[r2SCAN-D4//ωB97X-D3(BJ)] gas-phase dissociative electron attachment e⁻ + Pd(OH)(dmap) → Pd(OH) + dmap⁻, dmap: 1-dimethylamino-2-propoxo (remark: not checked against measurements): thermodynamic threshold energy at 0 K = 1.59 eV
[CCSD(T)//ωB97X-D3(BJ)] the gas-phase dissociative electron attachment e⁻ + ZnMe(NC4H8) → Zn(NC4H8) + CH3⁻, ligand: pyrrolidino (remark: not checked against measurements): thermodynamic threshold energy at 0 K = 3.25 eV
[CCSD(T)//ωB97X-D3(BJ)] gas-phase ion-pair formation e⁻ + CoCl2(NHMe2) → CoCl2⁻ + HNMe2⁺ + e⁻ (remark: not checked against measurements): thermodynamic threshold energy at 0 K = 7.27 eV
[ωB97M-V//ωB97X-D3(BJ)] dissociative electron attachment to gas-phase Cr(CO)5(PF3) forming PF3⁻ and Cr(CO)5 (remark: not checked against measurements): thermodynamic threshold energy at 0 K = 2.02 eV
[PBE0-D3(BJ)//ωB97X-D3(BJ)] gas-phase ion-pair formation e⁻ + Hf(NMe2)3(O2CH) → Hf(NMe2)2(O2CH)⁺ + NMe2⁻ + e⁻ (remark: not checked against measurements): thermodynamic threshold energy at 0 K = 8.70 eV
[r2SCAN-D4//ωB97X-D3(BJ)] gas-phase ion-pair formation e⁻ + NbCl5(OMe2) → NbCl4(OMe2)⁺ + Cl⁻ + e⁻ (remark: not checked against measurements): thermodynamic threshold energy at 0 K = 6.62 eV
[CCSD(T)//ωB97X-D3(BJ)] the gas-phase dissociative ionization e⁻ + CHF2CF2CHF2 → CHF2CFCHF2 + F⁺ + 2 e⁻, parent molecule: 1,1,2,2,3,3-hexafluoropropane: thermodynamic threshold energy at 0 K = 22.38 eV
[r2SCAN-D4//ωB97X-D3(BJ)] gas-phase dissociative electron attachment e⁻ + WCl5(NHtBu) → WCl4(NHtBu)⁻ + Cl (remark: not checked against measurements): thermodynamic threshold energy at 0 K = -0.42 eV